Computed values

compound  system  theory  remark  result
copper cluster (n = 6) on a bare GaAs(110) substrate  lowest form found, unreacted with the surface  rev-vdW-DF2  the same calculation in r2SCAN+rVV10 missed its lab check; an atom lies within the surface; the intact adatom is only metastable; a larger cell may hold a lower, longer shape; rests on an intact structure that is metastable against reacting with the surface  energy released per atom when isolated adatoms aggregate into the cluster (positive if exothermic) 0.69 eV
free-standing (001) slab of antipolar orthorhombic (Pbca) ZrO2 with 6 cation layers  indexed on a 10.1 × 5.3 × 5.1 Å cell, bare, doped with 2 Al for Zr and 1 O vacancy per 53 Å² cell, dopants in the second cation layer  r²SCAN+rVV10  this method missed its lab check; includes a lasting rearrangement of the host; the doped film is only metastable with the dopants in the middle; includes a rearrangement of a face with the dopants in the middle  energy of segregation from the centre of the film (negative if exothermic) -0.693 eV per Al
β-Si3N4(0001) with 6.0 OH and 6.0 NH per nm²  surface N atom (bonded to 2 H and 2 Si; donating an H bond to F, donating 2 H bonds to O; 1.3 Å below the adsorbate-free surface's top heavy atom) beside intact adsorbed MoF6, coverage 0.67 per nm²  r²SCAN on r²SCAN+rVV10 geometries  the surface is metastable, as it has a lower form; a bond of the surface opens  ground-state QTAIM charge of N -1.79 e; Bader charge of N with the core hole (hole charge included) -1.58 e
GaN  Mn_Ga–F_i, charge 0, spin 3/2, about Cs symmetry, nucleus: Ga with 4 N at 1.93 to 1.94 Å, 3.26 Å from the atom with the most spin, mean of 2 alike  DD-PBE0 on HSE06 geometries  the isotropic part lacks core polarization  isotropic hf interaction constant a of ⁶⁹Ga 25.0 MHz; b(⁶⁹Ga) (axial hf term, A∥ = a + 2b) 1.63 MHz